Simulation summary

[MACE-MPA-0 (machine-learned potential)] ordered Zn0.5Hg0.5C2N2Se1.5S0.5 (P1) (remark: doubtful: it relaxed to a cell whose proportions differ from the given one's by over 8%): bulk modulus = 8 GPa
[PBEsol] Hf2MoTiN2 (Amm2): volume = 13 Å³ per atom
[r2SCAN50] ordered In0.5Al0.5P0.5As0.5 (Cc): calculated smallest direct gap = 4.189 eV
[PBEsol] MoCuNi2 (Pmm2): Poisson's ratio (Hill average) = 0.379, longitudinal speed of sound in a polycrystal = 5.654 km/s, transverse speed of sound in a polycrystal = 2.497 km/s, elastic Debye temperature = 367.9 K
[PBEsol] TaCu3S3Te (R3m): mean electronic relative permittivity = 7.437, long-wavelength refractive index (mean over directions) = 2.727
[SevenNet-0 (machine-learned potential)] RhRuFeGe (F-43m) (remark: without LO-TO splitting): highest zone-center phonon frequency = 216 cm⁻¹
[r2SCAN] Ni3Ti5 (P4/mmm), lattice parameters set to Ti5Ir3 values: density of states within about 0.2 eV of the Fermi level = 1.017 states/eV per atom
[r2SCAN] CaPb2AsBr2Cl (P4/mmm): volume = 32 Å³ per atom
[PBEsol] AlGaTe2Se (Cc): formation energy = -0.4 eV per atom
[PBEsol] Sr3PBr3 (Pm-3m): volume = 33 Å³ per atom
[PET-OMat-S (machine-learned potential)] PbZnAg2S4 (I-4), (001)-plane biaxial strain: -1.5%: lowest optical phonon at the zone centre (negative if imaginary) = 29.98 cm⁻¹
[HSE06] In3Rh2 (P-3m1) (remark: without LO-TO splitting): highest zone-center phonon frequency = 196 cm⁻¹
[HSE06] FeCo2AlC (P4/mmm) (remark: doubtful: the run may have ended in a false, metastable or unconverged electronic or spin state): formation energy = 0.0 eV per atom
[PET-OMAD-S (machine-learned potential)] ordered Mg0.5Zn0.5O (I41/amd), at 5 gigapascals: volume = 9 Å³ per atom
[LDA] Al3Te2Se (C2/m): volume = 22 Å³ per atom
[GAM] Ir5Mo (Cmmm): density of states within about 0.2 eV of the Fermi level = 0.782 states/eV per atom, shear modulus (Hill average) = 226.1 GPa, Young's modulus (Hill average) = 546.3 GPa, Poisson's ratio (Hill average) = 0.208, longitudinal speed of sound in a polycrystal = 5.510 km/s, transverse speed of sound in a polycrystal = 3.345 km/s
[r2SCAN] ordered Cs0.5Na0.5MgSb0.5As0.5 (Imm2): formation energy = -0.7 eV per atom
[r2SCAN] ordered In0.5Ga0.5AsO4 (Immm): hole mass (harmonic mean over directions) = 1.449 m_e, highest zone-centre vibration of the computed cell = 823.5 cm⁻¹, energy of mixing from GaAsO4 and InAsO4 in the Cmmm structure = 23.28 meV/atom
[PBEsol] Ga2Ce6ON (Fm-3m): density of states within about 0.4 eV of the Fermi level = 2.858 states/eV per atom, spin polarisation near the Fermi level = 31.04 %, highest zone-centre vibration of the computed cell = 460.8 cm⁻¹, largest spin moment on one atom = 0.433 μB, energy of mixing from Ce3GaN and Ce3GaO in the Pm-3m structure = -8.676 meV/atom
[HSE06] ordered ZnTe0.75Se0.25 (Cm): longitudinal speed of sound in a polycrystal = 3.114 km/s, transverse speed of sound in a polycrystal = 1.443 km/s, elastic Debye temperature = 151.5 K
[PBEsol] ordered Mg0.8Hg0.2O (C2/m) (remark: without LO-TO splitting): highest zone-center phonon frequency = 563 cm⁻¹
[PBEsol] AlFeMnMo (P4mm), (100)-plane biaxial strain: +3.6%: density of states within about 0.2 eV of the Fermi level = 0.493 states/eV per atom, mean Fermi velocity = 2.527 10⁵ m/s, energy relative to the unstrained cell = 39.25 meV/atom, mean in-plane stress, positive in tension = 13.68 GPa
[HISS+SOC] SnCoLa3 (Pm-3m), ε_biax = +1.6% in the (111) plane, all other strains zero: density of states within about 0.2 eV of the Fermi level = 0.584 states/eV per atom, energy relative to the unstrained cell = 5.797 meV/atom, mean in-plane stress, positive in tension = 1.940 GPa
[r2SCAN] ZrLaSi (P4/nmm): formation energy = -0.6 eV per atom